Simulation summary

At the DFT-PBE level, rhombohedral HfSiC2 in R3m (remark: doubtful) shows a conduction-band effective mass of 0.44 m_e. At the DFT-PBEsol level, RbK5Cl6 in C2/m (+0.75% biaxial strain in the (100) plane) shows a conduction-band effective mass of 0.43 m_e.